DFT results

With TASK, we obtain for a (10-11) film of PtAg2 (about 11 Å thick ({511} on the underlying cubic axes), with Au for the outermost Ag) a density of electronic states g(E) within roughly 0.2 eV on either side of the Fermi level of 0.339 states/eV per atom.
Calculations on Au2Ag3In2 in C2/m with r²SCAN+SOC yield a density of electronic states g(E) within roughly 0.2 eV on either side of the Fermi level of 0.268 states/eV per atom.
Calculations on a (100) film of RhPd4Ni4 (about 8 Å thick (on the ordered crystal's own axes), with Au for the outermost Ni) with PBEsol yield a density of electronic states g(E) within roughly 0.2 eV on either side of the Fermi level of 1.256 states/eV per atom, a DOS spin polarization near E_F of -53.10 % and a largest atomic spin magnetic moment of 0.911 Bohr magnetons.
Calculations on ZrTi6Ge4(0001) surface in R-3m (14.0 Å film) with HSE12s yield a density of electronic states g(E) within roughly 0.2 eV on either side of the Fermi level of 0.770 states/eV per atom.
With r2SCAN, we obtain for a (101) film of BaMg (about 12 Å thick, with Sr for the outermost Ba) a density of electronic states g(E) within roughly 0.2 eV on either side of the Fermi level of 0.922 states/eV per atom.
Calculations on La4GeP2(010) surface in Cmcm (13.7 Å film) with HSE06 yield a density of electronic states g(E) within roughly 0.2 eV on either side of the Fermi level of 0.429 states/eV per atom.
With BEEF-vdW, we obtain for a (100) film of ScNiSn (about 10 Å thick, with In for the outermost Sn) a density of electronic states g(E) within roughly 0.2 eV on either side of the Fermi level of 0.708 states/eV per atom.
With r²SCAN+rVV10, we obtain for a (010) film of TiSi (about 8 Å thick, with Ta for the outermost Ti) a density of electronic states g(E) within roughly 0.2 eV on either side of the Fermi level of 0.646 states/eV per atom.
Calculations on Hf3Ti3GeSi2(10-10) surface in P-62m (18.1 Å film) with PBEsol yield a density of electronic states g(E) within roughly 0.2 eV on either side of the Fermi level of 0.779 states/eV per atom.
Calculations on Sr2MnO3F(100) surface in P4/nmm (5.7 Å film) with r²SCAN+rVV10 (remark: not the ground state) yield a density of electronic states g(E) within roughly 0.2 eV on either side of the Fermi level of 0.107 states/eV per atom, a DOS spin polarization near E_F of 100 % and a largest atomic spin magnetic moment of 3.417 Bohr magnetons.
Calculations on CuBr2 in C2/m with r²SCAN+rVV10 yield a density of electronic states g(E) within roughly 0.2 eV on either side of the Fermi level of 0.681 states/eV per atom and a Fermi-surface average of v_F of 3.446 10⁵ m/s.
With HSE12s, we obtain for a (111) film of Rh3Ga (about 13 Å thick, with In for the outermost Ga) a density of electronic states g(E) within roughly 0.2 eV on either side of the Fermi level of 0.640 states/eV per atom.
Calculations on the (10-10) surface of TiPd7Cu4 in P-3m1 (11.1 Å film) with r²SCAN+SOC (remark: doubtful: the cell's symmetry or starting geometry may have kept it from a lower structure) yield a density of electronic states g(E) within roughly 0.2 eV on either side of the Fermi level of 0.492 states/eV per atom.
With r²SCAN+SOC, we obtain for W2Mo(001) surface in I4/mmm (9.4 Å film) a density of electronic states g(E) within roughly 0.2 eV on either side of the Fermi level of 1.033 states/eV per atom.
With r2SCAN, we obtain for TaWMo3(010) surface in Cm (8.9 Å film) a density of electronic states g(E) within roughly 0.2 eV on either side of the Fermi level of 0.722 states/eV per atom.
Calculations on Zr3NbC2N2(11-20) surface in P-6m2 (7.9 Å film) with r2SCAN yield a density of electronic states g(E) within roughly 0.2 eV on either side of the Fermi level of 0.445 states/eV per atom.